First-principles data

a-SiO$_2$ (4.1 OH/nm²), reaction O-[C3H9Si]* + HfCp2Cl2 → O-Hf(C5H5)2Cl* + [C3H9Si]Cl (HfCp2Cl2 = dichlorobis(cyclopentadienyl)hafnium) at a full inhibitor layer of (dimethylamino)trimethylsilane (bound by SiMe3(NMe2) + H* → SiC3H9* + C2H7N; 2.8 per nm²), less one molecule per cell,, 1.45 nm² cell, gas at 10 Pa / transition-state theory on HSE06-D3(BJ)//r2SCAN+rVV10 (remark: not checked against measurements; a higher saddle may lie on the way; one patch of a glass that a learned potential made; the slab has a lower form; with estimated vibrations) / decadic logarithm of the rate coefficient in s⁻¹ for reaction out of the adsorbed state at 250 °C: -19.6